Calculated properties

1. a single W adatom on Ru(0001) with Cu in a quarter of its top layer: r2SCAN+rVV10 (remark: the program warned about an electronic state; the slab's magnetism may be an artefact; the added element's arrangement is assumed) distance to the nearest Ru atom (at its lowest site) 2.33 Å, height above the clean surface's outermost atom (at its lowest site) 1.55 Å, Bader charge (at its lowest site) 0.50 e, magnitude of its Hirshfeld spin moment (at its lowest site) 0.01 μB